First-principles data

formula & space group & functional & computed VBM–CBM gap [eV] & measured \\
\hline
Cu$_{2}$B$_{2}$Se$_{3}$S & C2 & HSE06 hybrid DFT & 2.36 & - \\
Ca4Al6O13 & I-43m & HSE06 hybrid DFT & 5.56 & - \\
1T-zirconium diselenide & P$\bar{3}$m1 & vdW-DF3-opt2 & 0.10 & band gap 1.1 eV (1T) \\
Mn2FeAl & Imm2 & r2SCAN meta-GGA & 0.00 & - \\
InGaSeS & P-3m1 & HSE06 hybrid DFT & 2.08 & - \\
strontium nickel germanide SrNiGe$_{2}$ & Cmcm & r2SCAN meta-GGA & 0.00 & - \\
Pb$_{2}$TeS & R$\bar{3}$m & r2SCAN+rVV10 & 0.81 & - \\
C3O6N8 & P21212 & r2SCAN+D4 & 2.73 & - \\